the aqueous cleavage of the Si-O bond of Si(NH2)2(OH)-OSiH3 (a cluster model of silicon oxynitride) by water (helped by H3PO4), 3 further explicit waters, etchant at 1 mol/L, associative path; ωB97M-V/SMD//B3LYP-D4 (remark: this method missed its lab check); Gibbs energy of the eighth intermediate relative to the separated reactants (adduct, 25 °C) -21.0 kJ/mol; Gibbs energy of the ninth transition state relative to the separated reactants (Si-O breaks, 25 °C) -9.3 kJ/mol; Gibbs energy of the product complex relative to the separated reactants (25 °C) -51.9 kJ/mol